First-principles data

crystal & symmetry & theory & quadrupole coupling size (O) [MHz] & highest NQR line (O) [MHz] & field gradient Vzz (F) [×10²¹ V/m²] & field gradient's asymmetry (F) \\
\hline
indium oxyfluoride & P4$_{1}$2$_{1}$2, #92 & DFT-r2SCAN & 6.22 & 1.87 & -7.31 & 0.26 \\